Simulation summary

When Er2Hf2O7 pyrochlore (element: Er, at: L) is calculated with r²SCAN, harmonic, the single-axis r.m.s. atomic displacement √⟨u²⟩ of Er at T = 0 K (r2SCAN meta-GGA) is 0.0376 angstrom and the single-axis r.m.s. atomic displacement √⟨u²⟩ of Er at T = 298 K (r2SCAN meta-GGA) is 0.104 angstrom.